Computed values

SCAN0 gives AlGa2Sb3 (I-4m2) (+3.6% strain along [100], no Poisson relaxation) a computed smallest direct gap of 1.203 eV.
GFN1-xTB (tight binding) predicts that C4Si3Zr (R3m) (same cell size and shape as TiSi3C4) has a computed smallest direct gap of 1.231 eV.